We ran r²SCAN+rVV10 on a surface Si atom (bonded to 3 Ge, and to O of the adsorbate; 3.3 Å below the adsorbate-free surface's top heavy atom) beside reacted RuO4 (split into O2Ru (on Ge and Si), O (on Ge and Si) and O (on Si)) on Si0.5Ge0.5(100)-(2×1), with one Cl on each dimer atom (coverage 0.82 per nm²) (remark: one random arrangement of the alloy; other products may be lower) and found that its minimum Si–Ge bond length is 2.36 angstrom, its maximum Si–Ge bond length is 2.40 angstrom and its d(Si–O_ads) is 1.69 angstrom.